Computed values

Compound & System & Functional & Remark & Result \\
\hline
amorphous InGaZnO4 (cooled at 3 K/ps) & O atom (bonded to 3 Ga; 3.38 Å from the defect) at interstitial H (charge -1; as H on metal; nearest metals Ga at 1.6 Å, Zn at 2.0 Å, Zn at 2.4 Å, Ga at 3.1 Å and Zn at 3.1 Å) & r²SCAN & such values missed their lab check; a learned potential made the glass; usually not the lowest form at this charge & ¹⁷O quadrupole coupling C_Q (eQV_zz/h) 5.50 MHz; electric field gradient asymmetry parameter 0.67 \\
amorphous In₂O₃ (a-In₂O₃) & O atom (bonded to 3 In; 2.42 Å from the defect) at interstitial H (charge +1; as a hydroxyl; nearest metals In at 2.5 Å, In at 2.6 Å, In at 2.7 Å, In at 2.8 Å and In at 3.0 Å) & r²SCAN & such values missed their lab check; a learned potential made the glass & ¹⁷O quadrupole coupling C_Q (eQV_zz/h) 5.15 MHz; electric field gradient asymmetry parameter 0.35 \\
amorphous ternary oxide containing indium and gallium in a mole ratio of 1 to 5 & O atom (bonded to 1 In and 2 Ga at 1.82 to 2.10 Å), defect-free, melt-quenched sample 1 & r²SCAN & such values missed their lab check; a learned potential made the glass & ¹⁷O quadrupole coupling C_Q (eQV_zz/h) 4.83 MHz; electric field gradient asymmetry parameter 0.48 \\
amorphous phase of In-Ga-Zn-O with 2:1:3 cation stoichiometry & O atom (bonded to 1 In, 1 Ga and 2 Zn at 1.86 to 2.24 Å), defect-free, melt-quenched sample 2 & r²SCAN & such values missed their lab check; a learned potential made the glass & ¹⁷O quadrupole coupling C_Q (eQV_zz/h) -2.44 MHz; electric field gradient asymmetry parameter 0.41 \\
amorphous ternary oxide containing indium and gallium in a mole ratio of 1 to 2 & O atom (bonded to 3 In; to 3 In and 1 Ga without the defect; 3.22 Å from the defect) at interstitial H (charge -1; as a hydroxyl; nearest metals Ga at 2.5 Å, In at 2.6 Å, Ga at 2.7 Å, In at 2.7 Å and In at 3.5 Å) & LAK on r2SCAN geometries & such values missed their lab check; a learned potential made the glass; metals trap two of the electrons, and in HSE06 such forms are almost never as stable as charge +1; includes a lasting rearrangement of the glass & ¹⁷O quadrupole coupling C_Q (eQV_zz/h) 2.97 MHz \\
amorphous In-Ga-Zn oxide (In:Ga:Zn = 1:3:6) & O atom (neighbours Ga at 1.85 Å (which has 4 O), Ga at 1.85 Å (4 O), Zn at 2.02 Å (3 O); 3.46 Å from the defect) at an O vacancy (charge 0; the missing O was bonded to 1 Ga and 2 Zn; nearest metals Ga at 1.5 Å, Zn at 1.6 Å, Zn at 2.6 Å, Ga at 2.9 Å and Zn at 3.7 Å) & r²SCAN & such values missed their lab check; a learned potential made the glass; includes a lasting rearrangement of the glass & ¹⁷O quadrupole coupling C_Q (eQV_zz/h) 4.38 MHz; electric field gradient asymmetry parameter 0.74 \\
amorphous phase of In-Ga-Zn-O with 1:4:1 cation stoichiometry & O atom (bonded to 3 Ga; 3.17 Å from the defect) at an O vacancy (charge +2; the missing O was bonded to 1 In and 2 Ga; nearest metals In at 2.2 Å, Ga at 2.7 Å, Ga at 2.8 Å, In at 3.3 Å and Ga at 3.5 Å) & HSE06 on r2SCAN geometries & such values missed their lab check; a learned potential made the glass & ¹⁷O quadrupole coupling C_Q (eQV_zz/h) 4.41 MHz \\
amorphous phase of In-Ga-Zn-O with 5:1:3 cation stoichiometry & O atom (of a hydroxyl; neighbours Zn at 2.02 Å (which has 4 O), In at 2.30 Å (5 O), In at 2.55 Å (6 O); H at 0.975 Å; 0.97 Å from the defect) at interstitial H (charge -1; as a hydroxyl; nearest metals Zn at 2.6 Å, In at 2.6 Å, Zn at 3.0 Å, In at 3.0 Å and In at 3.2 Å) & r²SCAN & such values missed their lab check; a learned potential made the glass; it may ionize in a larger cell; metals trap two of the electrons, and in HSE06 such forms are almost never as stable as charge +1; includes a lasting rearrangement of the glass & ¹⁷O quadrupole coupling C_Q (eQV_zz/h) -5.77 MHz; electric field gradient asymmetry parameter 0.38 \\
amorphous ternary oxide containing indium and gallium in a mole ratio of 3 to 1 & O atom (bonded to 2 In and 1 Ga; 2.91 Å from the defect) at an O vacancy holding two H (charge 0; as two H on metals; the missing O was bonded to 1 In and 2 Ga; nearest metals Ga at 1.9 Å, Ga at 2.0 Å, In at 2.3 Å, In at 3.2 Å and Ga at 3.2 Å) & LAK on r2SCAN geometries & such values missed their lab check; a learned potential made the glass & ¹⁷O quadrupole coupling C_Q (eQV_zz/h) 4.37 MHz \\
amorphous phase of In-Ga-Zn-O with 3:1:2 cation stoichiometry & O atom (bonded to 2 In and 1 Zn; 3.77 Å from the defect) at an O vacancy (charge +2; the missing O was bonded to 1 In, 1 Ga and 2 Zn; nearest metals Zn at 2.0 Å, Zn at 2.3 Å, In at 2.6 Å, Ga at 2.6 Å and In at 3.3 Å) & HSE06 on r2SCAN geometries & such values missed their lab check; a learned potential made the glass & ¹⁷O quadrupole coupling C_Q (eQV_zz/h) 5.93 MHz \\
amorphous In-Zn oxide (In:Zn = 1:3) & O atom (bonded to 1 In and 3 Zn; 3.82 Å from the defect) at an O vacancy holding two H (charge +2; as one H on metal and a hydroxyl; the missing O was bonded to 3 In and 1 Zn; nearest metals Zn at 2.1 Å, In at 2.1 Å, In at 2.2 Å, In at 2.7 Å and Zn at 2.8 Å) & LAK on r2SCAN geometries & such values missed their lab check; a learned potential made the glass & ¹⁷O quadrupole coupling C_Q (eQV_zz/h) 2.14 MHz \\
amorphous In-Ga-Zn oxide (In:Ga:Zn = 5:1:6) & O atom (bonded to 4 In; 2.71 Å from the defect) at interstitial H (charge -1; as H on metal; nearest metals Zn at 1.7 Å, Zn at 1.8 Å, In at 2.6 Å, In at 2.9 Å and Ga at 3.0 Å) & HSE06 on r2SCAN geometries & such values missed their lab check; a learned potential made the glass; usually not the lowest form at this charge & ¹⁷O quadrupole coupling C_Q (eQV_zz/h) 3.80 MHz \\
amorphous phase of In-Ga-Zn-O with 10:1:1 cation stoichiometry & O atom (bonded to 4 In; 2.87 Å from the defect) at an O vacancy holding two H (charge 0; as two H on metals; the missing O was bonded to 3 In; nearest metals In at 1.7 Å, In at 2.3 Å, In at 2.3 Å, In at 3.1 Å and In at 3.6 Å) & HSE06 on r2SCAN geometries & such values missed their lab check; a learned potential made the glass & ¹⁷O quadrupole coupling C_Q (eQV_zz/h) 2.48 MHz \\
amorphous phase of In-Ga-Zn-O with 1:3:2 cation stoichiometry & O atom (bonded to 2 Ga and 1 Zn; 3.67 Å from the defect) at interstitial H (charge -1; as a hydroxyl; nearest metals Ga at 2.3 Å, Zn at 2.5 Å, Ga at 2.8 Å, Zn at 2.8 Å and Ga at 2.9 Å) & LAK on r2SCAN geometries & such values missed their lab check; a learned potential made the glass; metals trap two of the electrons, and in HSE06 such forms are almost never as stable as charge +1 & ¹⁷O quadrupole coupling C_Q (eQV_zz/h) 4.48 MHz \\
amorphous ternary oxide containing indium and zinc in a mole ratio of 5 to 1 & O atom (bonded to 3 In; 3.39 Å from the defect) at interstitial H (charge -1; as a hydroxyl; nearest metals Zn at 2.1 Å, In at 2.5 Å, In at 2.5 Å, In at 2.6 Å and In at 3.2 Å) & HSE06 on r2SCAN geometries & such values missed their lab check; a learned potential made the glass; it may ionize in a larger cell; metals trap two of the electrons, and in HSE06 such forms are almost never as stable as charge +1 & ¹⁷O quadrupole coupling C_Q (eQV_zz/h) 3.12 MHz \\
amorphous ternary oxide containing indium and zinc in a mole ratio of 2 to 1 & O atom (bonded to 3 In; 3.70 Å from the defect) at an O vacancy holding one H (charge +1; as H on metal; the missing O was bonded to 4 In; nearest metals In at 2.1 Å, In at 2.2 Å, In at 2.6 Å, In at 3.0 Å and In at 3.5 Å) & r²SCAN & such values missed their lab check; a learned potential made the glass & ¹⁷O quadrupole coupling C_Q (eQV_zz/h) 2.34 MHz; electric field gradient asymmetry parameter 0.68 \\